First-principles data

When a dilute Cr solute in Ta3Si in P42/n, no. 86 is calculated with DFT-PBEsol, the solution energy of Cr relative to its pure element is 0.89 eV, the enthalpy of dissolution per Cr atom at saturation is 1.11 eV, the V(cell with one Cr solute) − V(pristine cell) is -5.6 Å3 and the binding energy between a vacancy and a solute Cr atom is 0.36 eV.